Calculations on tricarbonyl(2,3-dimethylbutadiene)ruthenium adsorbed on bare W(110) (coverage 0.88 per nm², reacted: split into RuC8H10O2 (on W) and CO (on W), 1 Ru-C bond opened) with rev-vdW-DF2 (remark: the same calculation in r2SCAN+rVV10 missed its lab check; other products may be lower) yield an energy of reactive adsorption from the gas phase, negative for exothermic adsorption of -5.36 eV.
Calculations on Sb(NMe2)3 adsorbed on α-cristobalite SiO2(101) with 4.9 single silanols per nm² (coverage 0.61 per nm², reacted: SbC6H19N3 (with H from the surface, on O)) with rev-vdW-DF2//r2SCAN+rVV10 (remark: the same calculation in r2SCAN+rVV10 missed its lab check; other products may be lower) yield an energy of reactive adsorption from the gas phase, negative for exothermic adsorption of -1.23 eV.